crystal & system & theory & remark & energetically favoured defect charge q throughout the energy gap of single-layer WSe$_2$ [e] \\
\hline
vacant O site near the amorphous HfO$_2$/monolayer WSe$_2$ interface & 2.5 Å into the amorphous HfO2 from interface 1, at a site bonded to 3 Hf & HISS & one site in one model; shallow levels aren't counted; the defect moves or rebonds away from this site; a lower structure may be missing & 2 \\
vacant O site near the amorphous Al$_2$O$_3$/monolayer WSe$_2$ interface & 2.1 Å into the amorphous Al2O3 from interface 2, at a site bonded to 3 Al & r2SCAN+rVV10 & one site in one model; shallow levels aren't counted & 0.00 \\